DFT results

When a C atom (bonded to 3 F and C; one of 2 alike) of intact adsorbed hexafluoroacetylacetone (enol) on hydroxylated (1̄11) facet of m-HfO₂ bearing 2.3 terminal and 2.3 bridging OH groups plus 2.3 adsorbed H₂O per nm² (coverage 0.76 per nm²) is calculated with HSE06 ΔSCF on r2SCAN+rVV10 geometries (remark: not checked against measurements; at best metastable, as a reacted form is lower; a bond of the surface opens), the core-level C 1s binding-energy shift (relative to C bonded to 3 F and C in gaseous Hhfac, a mean over 2 such atoms) is -2.15 eV.